First-principles data

* orthorhombic Na2IrO4 (Pbam): DFT-r2SCAN mass density 5.95 g/cm3, formation energy with respect to competing phases -12 meV/atom, atomization energy per atom 4.23 eV per atom, DOS at EF 0.56 per eV per atom
* Cs2AlIO6 (Fm-3m): r²SCAN+rVV10 mass density 6.47 g/cm3, atomization energy per atom 3.59 eV per atom, DOS at EF 0.088 per eV per atom
* monoclinic Sc2InCl4F3 (P2/m): r²SCAN+rVV10 mass density 2.91 g/cm3, formation energy with respect to competing phases 20 meV/atom, atomization energy per atom 4.80 eV per atom
* monoclinic YCF (C2/m): r²SCAN+rVV10 mass density 4.59 g/cm3, formation energy with respect to competing phases 131 meV/atom, atomization energy per atom 6.48 eV per atom, DOS at EF 0.27 per eV per atom
* triclinic Li3MgTaO5 (P-1): DFT-r2SCAN mass density 5.45 g/cm3, formation energy with respect to competing phases -5 meV/atom, atomization energy per atom 5.63 eV per atom
* orthorhombic RbAuS (Cmcm): rev-vdW-DF2 mass density 5.87 g/cm3, formation energy with respect to competing phases -27 meV/atom
* layered LiRhO2: DFT-r2SCAN mass density 6.27 g/cm3, formation energy with respect to competing phases -15 meV/atom, atomization energy per atom 4.60 eV per atom
* hexagonal SrRh3Si2 (P6/mmm): DFT-r2SCAN mass density 7.51 g/cm3, formation energy with respect to competing phases -59 meV/atom, atomization energy per atom 5.51 eV per atom, DOS at EF 0.29 per eV per atom
* tetragonal Cs3Au(N3)2 (P4/nbm): r²SCAN+rVV10 mass density 4.65 g/cm3, formation energy with respect to competing phases 15 meV/atom, atomization energy per atom 3.75 eV per atom
* triclinic Na2SbAsSe4 (P1): DFT-r2SCAN mass density 4.21 g/cm3, formation energy with respect to competing phases 6 meV/atom, atomization energy per atom 2.91 eV per atom
* PbW2O7 (I4/mmm): DFT-r2SCAN mass density 8.87 g/cm3, formation energy with respect to competing phases 147 meV/atom, atomization energy per atom 5.89 eV per atom, DOS at EF 0.05 per eV per atom
* orthorhombic BaCaCu3O5 (Cmmm): DFT-r2SCAN mass density 5.59 g/cm3, formation energy with respect to competing phases 25 meV/atom, atomization energy per atom 4.68 eV per atom